Relaxed structures from a DFT study of these cases:
- HfCl4 adsorbed on a full inhibitor layer of aniline (bound by aniline → C6H6N* + H*; 1.7 per nm²) on bare RuO2(110)
- the reaction HfCl4 → HfCl3* + Cl* at a full inhibitor layer of aniline (bound by aniline → C6H6N* + H*; 1.7 per nm²) on bare RuO2(110)
- HfCl4 adsorbed on a full inhibitor layer of aniline (bound by aniline → C6H6N* + H*; 1.7 per nm²), less one molecule per cell, on bare RuO2(110)

They can include metastable forms and reference structures, such as a clean host or a free molecule. Learned potentials proposed many of the starting structures, and made any amorphous part.

A slab (C12Cl4H14HfN2O72Ru36, net moment 9.7 μB), relaxed in r2SCAN+rVV10 with the first 36 atoms held:
141
Lattice="11.253 0 0 -4.1649 10.4539 0 0 0 27.5" pbc="T T F"
O 0 0 6
O 8.683 1.742 6
O 6.114 3.484 6
O 3.544 5.227 6
O 0.975 6.969 6
O -1.594 8.711 6
O 2.367 0.725 7.229
Ru 4.341 0.871 7.229
Ru 9.967 0.871 7.229
O 6.316 1.017 7.229
O -0.202 2.467 7.229
Ru 1.772 2.613 7.229
Ru 7.398 2.613 7.229
O 3.746 2.759 7.229
O 8.481 4.21 7.229
Ru -0.797 4.356 7.229
Ru 4.829 4.356 7.229
O 1.177 4.501 7.229
O 5.911 5.952 7.229
Ru 2.26 6.098 7.229
Ru 7.886 6.098 7.229
O -1.392 6.244 7.229
O 3.342 7.694 7.229
Ru -0.31 7.84 7.229
Ru 5.316 7.84 7.229
O 7.29 7.986 7.229
O 0.773 9.436 7.229
Ru -2.879 9.582 7.229
Ru 2.747 9.582 7.229
O 4.721 9.728 7.229
O 0 0 8.457
O 8.683 1.742 8.457
O 6.114 3.484 8.457
O 3.544 5.227 8.457
O 0.975 6.969 8.457
O -1.594 8.711 8.457
O 4.335 0.861 9.11
O 1.77 2.614 9.111
O -0.797 4.358 9.108
O 7.888 6.102 9.101
O 5.319 7.841 9.108
O 2.748 9.581 9.111
Ru 3.051 1.745 10.342
Ru 0.497 3.479 10.349
Ru -2.08 5.228 10.329
Ru 6.601 6.972 10.328
Ru 4.022 8.719 10.349
Ru 1.467 10.45 10.343
O 1.972 0.148 10.387
O 6.705 1.594 10.364
Ru 8.679 1.746 10.406
O -0.596 1.889 10.39
O 4.139 3.334 10.363
Ru 6.113 3.484 10.404
O 8.086 3.636 10.366
O 1.575 5.075 10.387
Ru 3.55 5.224 10.406
O 5.525 5.373 10.366
O -1.001 6.823 10.381
Ru 0.974 6.967 10.413
O 2.95 7.114 10.39
O 7.684 8.564 10.38
Ru -1.594 8.712 10.411
O 0.383 8.856 10.387
O 5.106 10.311 10.387
Ru 7.087 10.453 10.412
O 4.341 0.87 11.575
O 1.772 2.607 11.597
O -0.811 4.358 11.574
O 7.887 6.099 11.583
O 5.322 7.828 11.572
O 2.742 9.579 11.6
O 8.635 1.776 12.326
O 6.117 3.49 12.322
O 3.595 5.195 12.327
O 0.961 6.946 12.335
O -1.598 8.707 12.345
O 7.071 10.431 12.334
Ru -0.801 4.35 13.444
Ru 7.887 6.101 13.438
Ru 5.313 7.834 13.439
O 2.349 0.718 13.526
Ru 4.33 0.856 13.465
Ru 9.901 0.894 13.549
O -0.232 2.459 13.5
O 1.156 4.499 13.499
O 3.347 7.664 13.509
O 0.772 9.418 13.526
O 4.726 9.706 13.502
O 6.276 1.005 13.564
Ru 1.749 2.605 13.551
O 3.748 2.718 13.565
Ru 2.306 6.045 13.551
O -1.4 6.244 13.624
Ru -0.294 7.828 13.561
O 7.294 7.979 13.623
Ru -2.897 9.594 13.561
Ru 2.746 9.559 13.555
Ru 7.359 2.618 13.669
O 8.482 4.235 13.66
Ru 4.846 4.32 13.671
O 5.934 5.962 13.661
O 8.619 1.759 14.756
O 6.103 3.469 14.83
O 3.583 5.171 14.759
O 0.99 6.901 14.837
O 7.018 10.444 14.837
O -1.545 8.786 14.873
N 1.849 2.843 15.462
H -0.865 3.016 15.496
H 4.045 7.287 15.543
N 2.929 9.759 15.463
H 0.191 0.385 15.682
H 1.253 7.285 15.687
H 6.633 0.144 15.811
H 2.789 2.704 15.828
Cl 4.275 0.779 15.982
C -0.329 3.655 16.192
C 4.44 8.017 16.241
C 1.078 3.554 16.328
C 3.861 9.305 16.344
Hf -1.3 9.169 16.723
H 9.112 4.408 17.03
C -1.063 4.366 17.13
H 5.766 6.596 17.121
C 5.353 7.595 17.195
Cl -2.611 7.283 17.338
C 1.701 4.194 17.42
C 4.239 10.138 17.418
H 7.972 0.676 17.481
H 2.78 4.127 17.511
Cl 1.411 0.29 17.748
Cl 0.689 8.383 17.753
C -0.432 4.993 18.198
C 5.718 8.429 18.247
C 0.953 4.901 18.337
C 5.157 9.702 18.351
H -1.013 5.551 18.919
H 6.438 8.093 18.981
H 1.445 5.396 19.165
H 5.449 10.355 19.163

A slab (C12H14N2O72Ru36, net moment 8.6 μB), relaxed in r2SCAN+rVV10 with the first 36 atoms held:
136
Lattice="11.253 0 0 -4.1649 10.4539 0 0 0 25" pbc="T T F"
O 0 0 6
O 8.683 1.742 6
O 6.114 3.484 6
O 3.544 5.227 6
O 0.975 6.969 6
O -1.594 8.711 6
O 2.367 0.725 7.229
Ru 4.341 0.871 7.229
Ru 9.967 0.871 7.229
O 6.316 1.017 7.229
O -0.202 2.467 7.229
Ru 1.772 2.613 7.229
Ru 7.398 2.613 7.229
O 3.746 2.759 7.229
O 8.481 4.21 7.229
Ru -0.797 4.356 7.229
Ru 4.829 4.356 7.229
O 1.177 4.501 7.229
O 5.911 5.952 7.229
Ru 2.26 6.098 7.229
Ru 7.886 6.098 7.229
O -1.392 6.244 7.229
O 3.342 7.694 7.229
Ru -0.31 7.84 7.229
Ru 5.316 7.84 7.229
O 7.29 7.986 7.229
O 0.773 9.436 7.229
Ru -2.879 9.582 7.229
Ru 2.747 9.582 7.229
O 4.721 9.728 7.229
O 0 0 8.457
O 8.683 1.742 8.457
O 6.114 3.484 8.457
O 3.544 5.227 8.457
O 0.975 6.969 8.457
O -1.594 8.711 8.457
O 4.335 0.861 9.101
O 1.766 2.613 9.106
O -0.797 4.353 9.109
O 7.886 6.097 9.104
O 5.313 7.84 9.109
O 2.749 9.577 9.106
Ru 3.041 1.749 10.329
Ru -2.075 5.221 10.332
Ru 6.593 6.973 10.333
Ru 1.474 10.441 10.329
O 1.971 0.143 10.381
O 6.704 1.593 10.362
Ru 8.678 1.742 10.406
O -0.598 1.889 10.389
O 4.138 3.332 10.362
Ru 0.493 3.48 10.354
Ru 6.111 3.48 10.407
O 8.085 3.631 10.376
O 1.572 5.074 10.38
Ru 3.546 5.221 10.406
O 5.521 5.37 10.377
O -1.001 6.821 10.374
Ru 0.975 6.965 10.414
O 2.951 7.112 10.389
O 7.682 8.563 10.374
Ru -1.596 8.71 10.401
Ru 4.025 8.715 10.354
O 0.379 8.853 10.381
O 5.107 10.307 10.38
Ru 7.085 10.452 10.414
O 4.338 0.866 11.547
O 1.781 2.6 11.594
O -0.807 4.361 11.587
O 7.886 6.098 11.566
O 5.324 7.834 11.587
O 2.731 9.586 11.594
O 8.629 1.747 12.33
O 6.099 3.463 12.333
O 3.569 5.178 12.33
O 0.949 6.95 12.324
O 7.08 10.423 12.323
O -1.608 8.692 12.35
Ru 4.325 0.846 13.392
Ru 7.881 6.091 13.421
Ru 9.92 0.871 13.546
O -0.229 2.439 13.476
Ru 1.735 2.596 13.546
Ru -0.803 4.333 13.492
O 1.159 4.495 13.524
Ru 2.277 6.053 13.546
O 3.325 7.659 13.476
Ru 5.298 7.827 13.492
Ru 2.745 9.542 13.546
O 4.721 9.71 13.524
O 2.363 0.711 13.585
O 8.474 4.221 13.63
O 5.925 5.949 13.63
O -1.406 6.216 13.624
Ru -0.333 7.83 13.608
O 7.27 7.964 13.625
O 0.761 9.428 13.585
Ru -2.881 9.558 13.608
O 6.271 0.98 13.652
Ru 7.362 2.607 13.678
O 3.729 2.703 13.652
Ru 4.837 4.319 13.678
O -1.599 8.704 14.721
O 8.634 1.751 14.758
O 6.11 3.479 14.836
O 3.57 5.184 14.758
O 0.011 0.042 14.887
O 1.01 6.994 14.887
H 0.455 0.721 15.422
H 1.476 7.659 15.422
H -1.118 3.031 15.494
H 4.205 7.052 15.495
N 1.608 2.763 15.568
N 2.946 9.485 15.568
C -0.553 3.879 15.883
C 4.783 7.891 15.883
H 2.544 2.764 15.966
H 2.601 10.355 15.966
C 0.84 3.72 16.174
C 4.119 9.126 16.174
H 8.896 4.949 16.316
H 6.445 6.611 16.316
C -1.291 4.893 16.52
C 5.998 7.58 16.52
C 1.413 4.607 17.109
C 4.732 9.987 17.109
H 8.423 0.483 17.328
H 2.471 4.518 17.328
C -0.694 5.776 17.394
C 6.597 8.462 17.394
C 0.663 5.607 17.694
C 5.938 9.66 17.694
H -1.262 6.575 17.851
H 7.55 8.23 17.851
H 1.145 6.286 18.389
H 6.39 10.36 18.388

A slab (C12H14N2O72Ru36, net moment 8.5 μB), relaxed in r2SCAN+rVV10 with the first 36 atoms held:
136
Lattice="11.253 0 0 -4.1649 10.4539 0 0 0 25" pbc="T T F"
O 0 0 6
O 8.683 1.742 6
O 6.114 3.484 6
O 3.544 5.227 6
O 0.975 6.969 6
O -1.594 8.711 6
O 2.367 0.725 7.229
Ru 4.341 0.871 7.229
Ru 9.967 0.871 7.229
O 6.316 1.017 7.229
O -0.202 2.467 7.229
Ru 1.772 2.613 7.229
Ru 7.398 2.613 7.229
O 3.746 2.759 7.229
O 8.481 4.21 7.229
Ru -0.797 4.356 7.229
Ru 4.829 4.356 7.229
O 1.177 4.501 7.229
O 5.911 5.952 7.229
Ru 2.26 6.098 7.229
Ru 7.886 6.098 7.229
O -1.392 6.244 7.229
O 3.342 7.694 7.229
Ru -0.31 7.84 7.229
Ru 5.316 7.84 7.229
O 7.29 7.986 7.229
O 0.773 9.436 7.229
Ru -2.879 9.582 7.229
Ru 2.747 9.582 7.229
O 4.721 9.728 7.229
O 0 0 8.457
O 8.683 1.742 8.457
O 6.114 3.484 8.457
O 3.544 5.227 8.457
O 0.975 6.969 8.457
O -1.594 8.711 8.457
O 4.335 0.865 9.102
O 1.765 2.609 9.107
O -0.795 4.35 9.108
O 7.888 6.098 9.102
O 5.312 7.84 9.107
O 2.746 9.578 9.105
Ru 3.037 1.746 10.334
Ru -2.073 5.221 10.329
Ru 6.595 6.973 10.327
Ru 1.471 10.443 10.328
O 1.97 0.142 10.386
O 6.705 1.593 10.364
Ru 8.678 1.742 10.409
O -0.599 1.887 10.391
O 4.138 3.331 10.364
Ru 0.492 3.474 10.356
Ru 6.111 3.48 10.408
O 8.086 3.631 10.375
O 1.57 5.073 10.379
Ru 3.546 5.221 10.403
O 5.522 5.371 10.372
O -1.002 6.821 10.374
Ru 0.974 6.964 10.412
O 2.951 7.113 10.386
O 7.682 8.564 10.377
Ru -1.597 8.709 10.406
Ru 4.024 8.716 10.35
O 0.379 8.853 10.38
O 5.107 10.307 10.382
Ru 7.083 10.451 10.42
O 4.337 0.867 11.55
O 1.787 2.607 11.604
O -0.808 4.358 11.583
O 7.891 6.1 11.56
O 5.329 7.84 11.576
O 2.736 9.597 11.591
O 8.632 1.746 12.337
O 6.106 3.465 12.331
O 3.58 5.184 12.322
O 0.951 6.959 12.319
O 7.086 10.443 12.332
O -1.605 8.698 12.357
Ru 4.328 0.858 13.397
Ru 7.891 6.091 13.413
O -0.236 2.462 13.498
Ru -0.796 4.338 13.49
O 1.184 4.503 13.498
Ru 2.289 6.064 13.531
O 3.332 7.669 13.454
Ru 5.304 7.829 13.473
Ru 2.75 9.552 13.537
O 4.728 9.715 13.531
O 2.369 0.722 13.614
Ru 9.924 0.885 13.563
Ru 1.749 2.619 13.564
O 3.737 2.716 13.634
O 8.483 4.226 13.622
O 5.936 5.953 13.62
O -1.396 6.223 13.633
Ru -0.321 7.843 13.611
O 7.275 7.968 13.609
O 0.766 9.439 13.586
Ru -2.877 9.564 13.611
O 6.277 0.988 13.662
Ru 7.37 2.615 13.688
Ru 4.846 4.324 13.674
O 3.576 5.2 14.739
O -1.599 8.694 14.724
O 8.632 1.756 14.765
O 6.116 3.488 14.838
O -0.003 0.024 14.898
O 1.029 7.005 14.902
H 4.224 7.005 15.416
H 1.515 7.689 15.4
N 1.472 2.588 15.544
H 0.322 5.078 15.459
N 2.908 9.422 15.57
H 6.701 9.947 15.609
C -0.285 4.269 15.859
C 4.762 7.837 15.873
H 1.819 1.73 15.964
H 2.545 10.272 15.995
C 0.368 3.034 16.191
C 4.058 9.041 16.199
H -1.902 5.605 16.28
H 6.428 6.563 16.297
C -1.467 4.639 16.522
C 5.953 7.509 16.543
C -0.199 2.27 17.235
C 4.61 9.846 17.221
H 8.267 0.315 17.476
H 0.294 1.349 17.521
C 9.21 3.828 17.476
C 6.491 8.336 17.508
C 9.883 2.656 17.848
C 5.782 9.494 17.859
H 8.28 4.104 17.955
H 7.419 8.086 18.005
H 9.469 2.036 18.635
H 6.168 10.137 18.642

A slab (C12Cl4H14HfN2O72Ru36, net moment 9.2 μB), relaxed in r2SCAN+rVV10 with the first 36 atoms held:
141
Lattice="11.253 0 0 -4.1649 10.4539 0 0 0 27.5" pbc="T T F"
O 0 0 6
O 8.683 1.742 6
O 6.114 3.484 6
O 3.544 5.227 6
O 0.975 6.969 6
O -1.594 8.711 6
O 2.367 0.725 7.229
Ru 4.341 0.871 7.229
Ru 9.967 0.871 7.229
O 6.316 1.017 7.229
O -0.202 2.467 7.229
Ru 1.772 2.613 7.229
Ru 7.398 2.613 7.229
O 3.746 2.759 7.229
O 8.481 4.21 7.229
Ru -0.797 4.356 7.229
Ru 4.829 4.356 7.229
O 1.177 4.501 7.229
O 5.911 5.952 7.229
Ru 2.26 6.098 7.229
Ru 7.886 6.098 7.229
O -1.392 6.244 7.229
O 3.342 7.694 7.229
Ru -0.31 7.84 7.229
Ru 5.316 7.84 7.229
O 7.29 7.986 7.229
O 0.773 9.436 7.229
Ru -2.879 9.582 7.229
Ru 2.747 9.582 7.229
O 4.721 9.728 7.229
O 0 0 8.457
O 8.683 1.742 8.457
O 6.114 3.484 8.457
O 3.544 5.227 8.457
O 0.975 6.969 8.457
O -1.594 8.711 8.457
O 4.343 0.871 9.117
O 1.774 2.613 9.114
O -0.793 4.361 9.11
O 7.894 6.104 9.102
O 5.32 7.844 9.106
O 2.741 9.591 9.109
Ru 0.497 3.478 10.348
Ru -2.084 5.24 10.341
Ru 6.616 6.963 10.331
Ru 4.014 8.728 10.338
Ru -0.001 0.003 10.407
O 1.974 0.15 10.376
O 6.712 1.595 10.374
Ru 3.051 1.745 10.353
Ru 8.683 1.75 10.405
O -0.593 1.893 10.378
O 4.139 3.34 10.384
Ru 6.118 3.484 10.388
O 8.093 3.639 10.358
O 1.576 5.076 10.383
Ru 3.546 5.231 10.401
O 5.524 5.374 10.369
O -0.994 6.827 10.392
Ru 0.986 6.965 10.419
O 2.951 7.121 10.37
O 7.688 8.567 10.38
Ru -1.587 8.715 10.4
O 0.39 8.856 10.389
O 5.107 10.314 10.387
Ru 1.47 10.452 10.359
O 5.304 7.836 11.53
O 4.341 0.87 11.594
O 1.78 2.623 11.61
O -0.804 4.372 11.573
O 7.892 6.088 11.604
O 2.747 9.575 11.626
O 0.003 0.024 12.311
O 8.663 1.778 12.344
O 6.147 3.481 12.288
O 3.55 5.254 12.331
O -1.566 8.73 12.334
O 1.005 6.962 12.353
Ru -0.805 4.365 13.446
Ru 5.323 7.855 13.376
Ru 4.342 0.885 13.483
O -0.235 2.492 13.481
Ru 4.883 4.373 13.505
O 1.166 4.525 13.544
O 5.915 5.981 13.518
Ru 7.898 6.14 13.549
O 7.271 8.036 13.451
O 2.381 0.739 13.558
Ru 9.946 0.895 13.566
O 6.301 1.025 13.553
Ru 1.745 2.633 13.567
Ru 7.396 2.623 13.644
O 3.74 2.785 13.579
O 8.483 4.246 13.645
Ru 2.278 6.087 13.591
O -1.371 6.253 13.588
O 3.367 7.674 13.6
Ru -0.309 7.87 13.604
O 0.78 9.466 13.589
Ru -2.861 9.594 13.566
Ru 2.767 9.583 13.593
O 4.749 9.715 13.551
O 8.65 1.741 14.718
O -1.591 8.741 14.675
O 6.065 3.441 14.871
O 3.612 5.117 14.932
O 0.957 6.957 14.926
O 7.091 10.442 14.89
N 1.467 2.373 15.459
H 0.156 4.758 15.541
N 2.792 9.763 15.517
H 6.688 9.841 15.532
H 1.356 7.519 15.603
H 4.559 7.692 15.641
H 6.3 0.033 15.809
H 1.918 1.53 15.808
Cl 7.78 6.506 15.817
Cl 4.319 1.181 16.046
Hf 4.454 3.754 16.133
C -0.286 3.938 16.112
C 0.419 2.719 16.253
C 4.518 8.343 16.512
C 3.58 9.398 16.566
C -1.357 4.209 16.95
H -1.876 5.15 16.854
C 0.041 1.832 17.282
H 0.617 0.923 17.418
H 5.976 7.204 17.569
C 5.276 8.025 17.626
H 6.866 0.448 17.836
Cl 6.029 4.45 17.752
C 3.422 10.092 17.79
C 9.502 3.297 17.923
Cl 2.828 3.777 17.892
C 10.223 2.119 18.1
H 8.655 3.525 18.557
C 5.107 8.722 18.821
H 9.952 1.425 18.884
C 4.166 9.747 18.898
H 5.691 8.447 19.69
H 4.016 10.28 19.829

A slab (C12Cl4H14HfN2O72Ru36, net moment 9.1 μB), relaxed in r2SCAN+rVV10 with the first 36 atoms held:
141
Lattice="11.253 0 0 -4.1649 10.4539 0 0 0 27.5" pbc="T T F"
O 0 0 6
O 8.683 1.742 6
O 6.114 3.484 6
O 3.544 5.227 6
O 0.975 6.969 6
O -1.594 8.711 6
O 2.367 0.725 7.229
Ru 4.341 0.871 7.229
Ru 9.967 0.871 7.229
O 6.316 1.017 7.229
O -0.202 2.467 7.229
Ru 1.772 2.613 7.229
Ru 7.398 2.613 7.229
O 3.746 2.759 7.229
O 8.481 4.21 7.229
Ru -0.797 4.356 7.229
Ru 4.829 4.356 7.229
O 1.177 4.501 7.229
O 5.911 5.952 7.229
Ru 2.26 6.098 7.229
Ru 7.886 6.098 7.229
O -1.392 6.244 7.229
O 3.342 7.694 7.229
Ru -0.31 7.84 7.229
Ru 5.316 7.84 7.229
O 7.29 7.986 7.229
O 0.773 9.436 7.229
Ru -2.879 9.582 7.229
Ru 2.747 9.582 7.229
O 4.721 9.728 7.229
O 0 0 8.457
O 8.683 1.742 8.457
O 6.114 3.484 8.457
O 3.544 5.227 8.457
O 0.975 6.969 8.457
O -1.594 8.711 8.457
O 4.339 0.87 9.119
O 1.772 2.61 9.117
O -0.793 4.357 9.114
O 7.893 6.099 9.105
O 5.32 7.84 9.107
O 2.737 9.588 9.111
Ru -2.084 5.235 10.347
Ru 6.616 6.959 10.334
Ru 4.013 8.725 10.339
Ru 11.249 -0.001 10.409
O 1.972 0.146 10.382
O 6.711 1.591 10.369
Ru 3.047 1.741 10.359
Ru 8.683 1.746 10.403
O -0.594 1.891 10.384
O 4.137 3.336 10.38
Ru 0.496 3.478 10.356
Ru 6.117 3.479 10.383
O 8.093 3.635 10.361
O 1.573 5.076 10.379
Ru 3.544 5.228 10.394
O 5.524 5.37 10.37
O -0.997 6.825 10.388
Ru 0.982 6.964 10.415
O 2.949 7.118 10.37
O 7.685 8.563 10.377
Ru -1.591 8.712 10.4
O 0.386 8.856 10.394
O 5.105 10.311 10.383
Ru 1.466 10.453 10.362
O 5.305 7.837 11.533
O 4.338 0.875 11.607
O 1.783 2.622 11.619
O -0.806 4.369 11.583
O 7.897 6.091 11.611
O 2.745 9.573 11.624
O 11.247 0.007 12.315
O 8.653 1.76 12.341
O 6.141 3.463 12.28
O 3.542 5.235 12.315
O 0.99 6.954 12.343
O -1.583 8.715 12.336
Ru 5.313 7.841 13.381
Ru 4.328 0.861 13.5
O -0.248 2.479 13.474
Ru -0.807 4.355 13.47
Ru 4.884 4.373 13.487
O 1.169 4.512 13.509
O 5.905 5.971 13.478
O 7.26 8.016 13.486
O 2.363 0.724 13.57
Ru 9.934 0.882 13.565
O 6.287 1.008 13.566
Ru 1.733 2.615 13.576
Ru 7.384 2.609 13.64
O 8.478 4.226 13.64
Ru 2.274 6.073 13.567
Ru 7.886 6.117 13.563
O -1.383 6.238 13.621
O 3.355 7.661 13.578
Ru -0.322 7.854 13.6
O 0.769 9.448 13.574
Ru -2.874 9.577 13.573
Ru 2.753 9.57 13.592
O 4.74 9.7 13.554
O 3.73 2.773 13.682
O 8.638 1.734 14.721
O -1.605 8.717 14.681
O 6.038 3.418 14.84
O 3.6 5.106 14.892
O 0.977 6.98 14.912
O 7.073 10.424 14.904
N 1.397 2.366 15.482
H 0.636 4.915 15.538
H 1.399 7.579 15.544
N 2.835 9.782 15.511
H 6.652 9.79 15.501
H 4.244 7.467 15.657
H 6.451 0.136 15.805
H 1.679 1.452 15.83
Cl 7.653 6.342 15.836
Cl 4.248 1.053 16.048
Hf 4.327 3.601 16.038
C -0.044 4.228 16.014
C 0.353 2.877 16.193
C 4.386 8.164 16.479
C 3.655 9.373 16.521
H -1.292 5.814 16.688
C -1.066 4.762 16.783
C -0.32 2.1 17.151
H -0.01 1.074 17.314
H 5.674 6.831 17.539
C 5.152 7.778 17.568
H 7.34 0.649 17.714
Cl 5.971 4 17.721
C 9.497 3.969 17.692
C 3.734 10.173 17.685
Cl 2.749 3.951 17.81
C 9.889 2.646 17.877
H 8.681 4.384 18.268
H 9.378 2.036 18.609
C 5.224 8.58 18.703
C 4.511 9.778 18.754
H 5.817 8.262 19.551
H 4.554 10.394 19.644

A slab (C6Cl4H7HfNO72Ru36, net moment 8.8 μB), relaxed in r2SCAN+rVV10 with the first 36 atoms held:
127
Lattice="11.253 0 0 -4.1649 10.4539 0 0 0 25" pbc="T T F"
O 0 0 6
O 8.683 1.742 6
O 6.114 3.484 6
O 3.544 5.227 6
O 0.975 6.969 6
O -1.594 8.711 6
O 2.367 0.725 7.229
Ru 4.341 0.871 7.229
Ru 9.967 0.871 7.229
O 6.316 1.017 7.229
O -0.202 2.467 7.229
Ru 1.772 2.613 7.229
Ru 7.398 2.613 7.229
O 3.746 2.759 7.229
O 8.481 4.21 7.229
Ru -0.797 4.356 7.229
Ru 4.829 4.356 7.229
O 1.177 4.501 7.229
O 5.911 5.952 7.229
Ru 2.26 6.098 7.229
Ru 7.886 6.098 7.229
O -1.392 6.244 7.229
O 3.342 7.694 7.229
Ru -0.31 7.84 7.229
Ru 5.316 7.84 7.229
O 7.29 7.986 7.229
O 0.773 9.436 7.229
Ru -2.879 9.582 7.229
Ru 2.747 9.582 7.229
O 4.721 9.728 7.229
O 0 0 8.457
O 8.683 1.742 8.457
O 6.114 3.484 8.457
O 3.544 5.227 8.457
O 0.975 6.969 8.457
O -1.594 8.711 8.457
O 4.343 0.873 9.112
O 1.779 2.618 9.106
O -0.79 4.364 9.103
O 7.889 6.108 9.1
O 5.319 7.847 9.108
O 2.751 9.586 9.113
Ru 3.062 1.747 10.345
Ru 0.502 3.482 10.336
Ru -2.079 5.236 10.319
Ru 6.597 6.977 10.332
Ru 1.468 10.452 10.35
Ru 0.003 0.007 10.408
O 1.978 0.152 10.367
O 6.712 1.596 10.374
Ru 8.685 1.752 10.408
O -0.592 1.895 10.369
O 4.143 3.342 10.384
Ru 6.122 3.486 10.393
O 8.095 3.639 10.351
O 1.575 5.082 10.387
Ru 3.546 5.234 10.405
O 5.523 5.376 10.373
O -0.996 6.828 10.394
Ru 0.983 6.972 10.428
O 2.953 7.124 10.376
O 7.685 8.57 10.382
Ru -1.591 8.717 10.412
Ru 4.027 8.724 10.351
O 0.385 8.86 10.387
O 5.112 10.316 10.392
O 4.338 0.863 11.589
O 1.768 2.609 11.593
O -0.805 4.356 11.556
O 7.886 6.103 11.57
O 5.323 7.828 11.583
O 2.734 9.571 11.605
O 0.017 0.03 12.318
O 8.691 1.79 12.338
O 6.165 3.486 12.298
O 3.554 5.256 12.329
O -1.594 8.749 12.341
O 0.989 6.976 12.363
Ru -0.81 4.377 13.405
Ru 7.899 6.117 13.425
Ru 4.363 0.875 13.494
O 6.326 0.996 13.52
Ru 1.769 2.642 13.511
O 3.763 2.777 13.522
Ru 4.887 4.373 13.518
O 1.151 4.535 13.52
Ru 5.326 7.867 13.471
O 4.74 9.727 13.482
O 2.385 0.769 13.594
Ru 9.984 0.888 13.622
O -0.202 2.514 13.588
Ru 7.398 2.591 13.626
O 5.939 5.973 13.607
Ru 2.276 6.083 13.591
O -1.396 6.26 13.605
O 3.36 7.666 13.565
Ru -0.337 7.89 13.601
O 7.292 7.992 13.602
O 0.786 9.446 13.593
Ru 2.774 9.561 13.558
O 8.477 4.239 13.663
Ru -2.881 9.628 13.666
O 8.687 1.726 14.736
O 0.013 0.049 14.767
O 6.002 3.359 14.846
O -1.631 8.759 14.759
O 3.582 5.097 14.878
O 0.945 6.955 14.891
N 3.008 9.701 15.495
H 4.621 7.438 15.567
H 1.289 7.452 15.643
Cl 4.464 1.018 15.933
Cl 1.792 2.856 15.872
H 2.44 10.444 15.904
C 5.02 8.374 15.979
Hf 4.362 3.652 16.121
C 4.142 9.476 16.212
H 6.921 7.511 16.433
C 6.26 8.349 16.607
Cl 5.893 5.221 17.09
C 4.52 10.44 17.174
H 8.009 0.811 17.37
C 6.651 9.364 17.47
C 5.759 10.39 17.778
H -3.617 9.344 17.918
Cl 3.749 3.185 18.382
H 10.211 0.714 18.474

A slab (C6Cl4H7HfNO72Ru36, net moment 8.8 μB), relaxed in r2SCAN+rVV10 with the first 36 atoms held:
127
Lattice="11.253 0 0 -4.1649 10.4539 0 0 0 25" pbc="T T F"
O 0 0 6
O 8.683 1.742 6
O 6.114 3.484 6
O 3.544 5.227 6
O 0.975 6.969 6
O -1.594 8.711 6
O 2.367 0.725 7.229
Ru 4.341 0.871 7.229
Ru 9.967 0.871 7.229
O 6.316 1.017 7.229
O -0.202 2.467 7.229
Ru 1.772 2.613 7.229
Ru 7.398 2.613 7.229
O 3.746 2.759 7.229
O 8.481 4.21 7.229
Ru -0.797 4.356 7.229
Ru 4.829 4.356 7.229
O 1.177 4.501 7.229
O 5.911 5.952 7.229
Ru 2.26 6.098 7.229
Ru 7.886 6.098 7.229
O -1.392 6.244 7.229
O 3.342 7.694 7.229
Ru -0.31 7.84 7.229
Ru 5.316 7.84 7.229
O 7.29 7.986 7.229
O 0.773 9.436 7.229
Ru -2.879 9.582 7.229
Ru 2.747 9.582 7.229
O 4.721 9.728 7.229
O 0 0 8.457
O 8.683 1.742 8.457
O 6.114 3.484 8.457
O 3.544 5.227 8.457
O 0.975 6.969 8.457
O -1.594 8.711 8.457
O 4.343 0.873 9.112
O 1.779 2.618 9.106
O -0.791 4.363 9.102
O 7.889 6.108 9.1
O 5.319 7.847 9.108
O 2.75 9.587 9.113
Ru 3.061 1.747 10.345
Ru 0.502 3.482 10.336
Ru -2.079 5.235 10.319
Ru 6.597 6.976 10.331
Ru 1.468 10.453 10.35
Ru 0.003 0.007 10.408
O 1.978 0.152 10.367
O 6.713 1.596 10.374
Ru 8.685 1.752 10.408
O -0.591 1.895 10.37
O 4.143 3.342 10.383
Ru 6.121 3.486 10.394
O 8.095 3.639 10.353
O 1.574 5.082 10.387
Ru 3.546 5.234 10.404
O 5.524 5.376 10.374
O -0.996 6.828 10.394
Ru 0.982 6.972 10.428
O 2.952 7.124 10.376
O 7.685 8.57 10.381
Ru -1.591 8.718 10.412
Ru 4.026 8.724 10.351
O 0.384 8.86 10.387
O 5.112 10.316 10.391
O 4.338 0.863 11.589
O 1.768 2.609 11.593
O -0.805 4.356 11.556
O 7.887 6.103 11.57
O 5.323 7.828 11.582
O 2.735 9.572 11.605
O 0.016 0.028 12.318
O 8.693 1.787 12.338
O 6.164 3.485 12.299
O 3.553 5.256 12.327
O -1.596 8.748 12.341
O 0.988 6.975 12.362
Ru -0.81 4.376 13.405
Ru 7.898 6.116 13.425
Ru 4.362 0.875 13.495
O 6.326 0.996 13.519
Ru 1.769 2.642 13.512
O 3.762 2.777 13.521
Ru 4.885 4.373 13.516
O 1.151 4.535 13.521
Ru 5.326 7.866 13.468
O 4.739 9.726 13.486
O 2.385 0.769 13.594
Ru 9.984 0.886 13.623
O -0.202 2.514 13.588
Ru 7.398 2.59 13.624
O 5.939 5.972 13.604
Ru 2.276 6.083 13.59
O -1.397 6.259 13.605
O 3.36 7.665 13.564
Ru -0.338 7.89 13.6
O 7.291 7.991 13.604
O 0.783 9.446 13.59
Ru 2.772 9.559 13.558
O 8.477 4.238 13.661
Ru -2.88 9.627 13.666
O 8.689 1.725 14.736
O 0.013 0.048 14.768
O 6.001 3.359 14.845
O -1.633 8.757 14.761
O 3.582 5.098 14.877
O 0.946 6.957 14.887
N 2.994 9.695 15.495
H 1.291 7.457 15.637
H 4.632 7.454 15.563
Cl 4.462 1.02 15.933
Cl 1.795 2.859 15.873
H 2.414 10.429 15.904
C 5.016 8.39 15.992
Hf 4.368 3.658 16.12
C 4.126 9.482 16.22
H 6.923 7.546 16.453
C 6.252 8.375 16.626
Cl 5.899 5.237 17.077
C 4.488 10.45 17.183
H 7.968 0.814 17.374
C 6.626 9.393 17.495
C 5.722 10.41 17.798
H -3.645 9.38 17.951
Cl 3.766 3.193 18.384
H 10.161 0.735 18.498
